DFT results

- AlCuPt₂ [I4/mmm], neutral missing copper atom (V_Cu), 32-atom supercell: r²SCAN+SOC density of states N(E) averaged over approximately EF ± 0.4 eV 0.273 states/eV per atom